Formula & Space group & Theory & Spin moment at the Ni site [μ_B] \\
\hline
polydymite (Ni3S4) & - & vdW-DF3-opt2 & 0.00 \\
Ni2TiAl & Fm-3m & BEEF-vdW & 0.00 \\
γ-Ni31Si12 & - & PBEsol & 0.00 \\
Heusler Ni2ZrAl & - & HSE06+D3 & 0.38 \\